Calculated properties

Calculations on NaNbS2 [P-6m2] with LDA (remark: doubtful: it includes the strain energy of another functional's geometry) yield a formation energy of -1.41 eV/atom.

With PBEsol, we obtain for Co6HfTaTiSi6 [Fmm2] (at 10 GPa) a density of states within about 0.4 eV of the Fermi level of 0.516 states/eV per atom.

With rVV10, we obtain for C2H6Cd [P21/c] a formation energy of -0.05 eV/atom.

Calculations on MnFe5CoNi [Immm] with PBEsol yield a density of states within about 0.2 eV of the Fermi level of 1.160 states/eV per atom, a spin polarisation near the Fermi level of -5.09 % and a largest spin moment on one atom of 2.414 μB.

With PET-OMAD-S (machine-learned potential), we obtain for Ta5W3 [P4/mmm] (-0.8% uniaxial deformation along [001]) an energy relative to the unstrained cell of 0.530 meV/atom and a uniaxial stress, positive in tension of -1.238 GPa.

With HSE06, we obtain for ordered Zr1.5Ti0.5NbGe2 [Amm2] a volume of 17.8 Å³/atom.

With r2SCAN, we obtain for V2RhNi8 [C2/m] a density of states within about 0.4 eV of the Fermi level of 1.125 states/eV per atom.

With BLYP, we obtain for Ag3AlS4 [I-42m] a density of states within about 0.2 eV of the Fermi level of 0.756 states/eV per atom.

Calculations on Si2H8N2 [P21/c] with DD-RSH-CAM yield a calculated band gap of 6.00 eV.

Calculations on CrTiNbN3 [I4mm] with r2SCAN (remark: not the ground state) yield a density of states within about 0.2 eV of the Fermi level of 0.388 states/eV per atom, a spin polarisation near the Fermi level of 16.22 % and a largest spin moment on one atom of 2.555 μB.

With r2SCAN, we obtain for L12 U3Si a formation energy of -0.21 eV/atom. When U3Si (I4/mcm) is measured, the formation enthalpy is -22 kcal/mol (298 K).

With r2SCAN, we obtain for L12 TiPt3 a reflectance at 589 nm of 61.60 %, a refractive index at 589 nm of 5.420, an extinction coefficient at 589 nm of 3.904, a refractive index at 193 nm of 1.262 and an extinction coefficient at 193 nm of 1.894.

Calculations on CsMg3CdBi3 [Pmm2] with PBEsol yield a transverse speed of sound in a polycrystal of 1.475 km/s and an elastic Debye temperature of 152.6 K.

Calculations on VTaO4 [P2/c] with HISS yield a volume of 10.8 Å³/atom.

With PET-OMat-S (machine-learned potential), we obtain for FePd6Pt [P4/mmm] (remark: without LO-TO splitting) a highest zone-center phonon frequency of 213 cm-1.

Calculations on Bi2GeO5 [Cmc21] (-2.4% uniaxial deformation along [010]) with LDA yield a calculated smallest direct gap of 2.620 eV. Measurements on Bi2GeO5 (orthorhombic, Cmc21) find an optical gap of 3.35 eV (powder, nanostructure, from absorption edge near 370 nm, nanosheet microflowers, UV-vis diffuse reflectance).